We ran transition-state theory on HSE06-D3(BJ)//r²SCAN+rVV10 on the etch step (*Si)2(*SiH)Si(OCH3) + H2O(g) → (*Si)2Si(OCH3)(OH) + *SiH2 (H2O breaking the Si-Si dimer bond) on H/Si(100)-(2×1) with H-Si-Si-H dimers (1.18 nm² cell) (remark: r2SCAN+rVV10 missed its lab check on barriers) and found that its base-10 logarithm of the reaction rate in s⁻¹ per unoccupied site, starting from the gaseous reactant at 1 Torr and 25 °C is -15.8, its base-10 logarithm of the reaction rate in s⁻¹ per unoccupied site, starting from the gaseous reactant at 1 Torr and 250 °C is -8.0, its base-10 logarithm of the reaction rate in s⁻¹ per unoccupied site, starting from the gaseous reactant at 1 Torr and 600 °C is -3.6, its log₁₀ of the surface reaction rate constant k (s⁻¹) from the adsorbed state at 25 °C is -10.3, its log₁₀ of the surface reaction rate constant k (s⁻¹) from the adsorbed state at 250 °C is -0.8 and its log₁₀ of the surface reaction rate constant k (s⁻¹) from the adsorbed state at 600 °C is 4.3.